First-principles data

Compound, Symmetry, Theory, Formation energy [eV/atom]
HfTi2Ge3F18, No. 2, DFT-r2SCAN, -3.16